Simulation summary

Crystal & Space group & System & Method & Result \\
\hline
Ta$_{2}$NbRu$_{6}$Pt$_{3}$ & C2/m & under an applied pressure of 4 GPa & SevenNet-0 (machine-learned potential) & volume 15.0 Å³ per atom \\
YHCl$_{2}$ & P6$_{3}$/mmc & - & r2SCAN+D3(BJ) & calculated smallest direct gap 4.709 eV \\
half-Heusler TiPtGe & F$\bar{4}$3m & -1.6% isotropic strain within the (001) plane & r²SCAN & lowest optical phonon at the zone centre (negative if imaginary) 194.7 cm⁻¹ \\
Cu$_{2}$MnGeS$_{2}$Te$_{2}$ & Fmm2 & - & r²SCAN & volume 23.0 Å³ per atom \\